Simulation summary

formula, case, method, remark, ¹⁷O quadrupole coupling constant (C_Q) [MHz]
"InGaZnO4 (amorphous, quench rate = 3 K/ps)", "O atom (bonded to 2 In and 1 Ga; 3.94 Å from the defect) at interstitial H (charge -1; as H on metal; nearest metals Zn at 1.8 Å, Zn at 2.0 Å, Ga at 2.0 Å, Ga at 2.8 Å and Zn at 3.1 Å)", HSE06 on r2SCAN geometries, such values missed their lab check; a learned potential made the glass; usually not the lowest form at this charge, 5.08
amorphous-phase In2O3, "O atom (bonded to 4 In; 3.94 Å from the defect) at interstitial H (charge +1; as a hydroxyl; nearest metals In at 2.6 Å, In at 2.6 Å, In at 2.9 Å, In at 3.0 Å and In at 3.2 Å)", LAK on r2SCAN geometries, such values missed their lab check; a learned potential made the glass, 1.00
amorphous phase of In-Ga-Zn-O with 3:1:1 cation stoichiometry, "O atom (bonded to 3 In and 1 Ga; 3.15 Å from the defect) at an O vacancy (charge +2; the missing O was bonded to 2 In and 1 Ga; nearest metals Ga at 1.9 Å, In at 2.2 Å, In at 2.2 Å, In at 3.4 Å and In at 3.8 Å)", HSE06 on r2SCAN geometries, such values missed their lab check; a learned potential made the glass; includes a lasting rearrangement of the glass, -3.86
a-In-Ga-O (cation ratio In:Ga = 1:2), "O atom (bonded to 2 In and 2 Ga at 2.05 to 2.17 Å), defect-free, quenched sample 1", r2SCAN with semicore states, such values missed their lab check; a learned potential made the glass, -2.38
amorphous In-Ga-Zn oxide (In:Ga:Zn = 1:1:2), "O atom (bonded to 1 Ga and 2 Zn; 2.95 Å from the defect) at an O vacancy holding one H (charge -1; as H on metal; the missing O was bonded to 2 Ga and 1 Zn; nearest metals In at 1.8 Å, Zn at 2.1 Å, Ga at 2.7 Å, In at 3.0 Å and Ga at 3.1 Å)", LAK on r2SCAN geometries, "such values missed their lab check; a learned potential made the glass; it may ionize in a larger cell; metals trap two of the electrons, and in HSE06 such forms are almost never as stable as charge +1", 5.49
amorphous phase of In-Ga-Zn-O with 4:1:1 cation stoichiometry, "O atom (bonded to 2 In and 2 Zn; 3.11 Å from the defect) at an O vacancy (charge +2; the missing O was bonded to 1 In, 1 Ga and 2 Zn; nearest metals In at 2.3 Å, Zn at 2.4 Å, Zn at 2.5 Å, Ga at 3.1 Å and Zn at 3.2 Å)", HSE06 on r2SCAN geometries, such values missed their lab check; a learned potential made the glass; includes a lasting rearrangement of the glass, -1.86
amorphous phase of In-Ga-Zn-O with 1:4:1 cation stoichiometry, "O atom (bonded to 3 Ga and 1 Zn; 2.79 Å from the defect) at an O vacancy (charge 0; the missing O was bonded to 1 In and 2 Ga; nearest metals In at 1.1 Å, Ga at 1.5 Å, Ga at 3.2 Å, Ga at 3.3 Å and Ga at 3.4 Å)", HSE06 on r2SCAN geometries, such values missed their lab check; a learned potential made the glass; includes a lasting rearrangement of the glass, 3.33
amorphous Ga-Zn oxide (Ga:Zn = 1:2), "O atom (bonded to 1 Ga and 2 Zn; 2.85 Å from the defect) at an O vacancy holding two H (charge +2; as one H on metal and a hydroxyl; the missing O was bonded to 2 Ga and 1 Zn; nearest metals Ga at 1.8 Å, Ga at 1.9 Å, Zn at 2.3 Å, Zn at 2.7 Å and Zn at 3.6 Å)", HSE06 on r2SCAN geometries, such values missed their lab check; a learned potential made the glass, 5.83